crystal  symmetry  system  functional  remark  result  lab value
BaCuCrTe3  P21/m  (010) surface, 10.5 Å film  HSE06  -  largest single-site spin moment (m_max) 3.528 Bohr magnetons  -
fluorite-type PtSn2  Fm-3m  Ta-for-Sn substitution, site fraction 1/16  TM  doubtful: it includes the strain energy of another functional's geometry  substitutional energy 0.7 eV  -
tetragonal InNi6Sb  P4/mmm  neutral Ni vacancy (next to 8 Ni and 4 Sb), 32-atom cell, μ_i = μ_i(pure element)  r²SCAN+rVV10  -  energy of formation 0.9 eV  -
cubic NaO2 (110)  Pa-3  thickness t = 7.7 Å  r2SCAN  -  E_vac − E_CBM 3.1 eV  -
Nb4AuSiC2  P-6m2  N substituting for C, 1 in 8  r2SCAN  -  unit-cell parameter a 3.225 Å; lattice parameter c 12.86 Å; average nearest-neighbor distance at the 6-coordinate dopant site 2.200 Å; relative change in volume per atom -0.189 %  -
L21 Co2MnSi  -  -  OFR2  -  electronic DOS in a window of about ±0.4 eV centered on the Fermi energy 0.317 states/eV per atom; largest single-site spin moment (m_max) 3.022 Bohr magnetons  ordered moment 3.57 μB (Heusler, for Mn)
trigonal AuNiSbSn  P3m1  -  PBEsol  without LO-TO splitting  highest optical phonon frequency at Γ 216 cm-1  -
orthorhombic Mg2Pd3Pt (010)  Cmmm  thickness t = 12.1 Å  r²SCAN+SOC  -  work function 4.4 eV  -